Simulation summary

crystal & space group & case & theory & electron affinity [eV] \\
\hline
C10H4O4Pb(100) & #2 & PbO (out of PbCO3) termination above a half layer of H, C, O, CO2 (out of PbCO3) and 2 C, from the bulk band edges & r2SCAN+rVV10 & 2.9 \\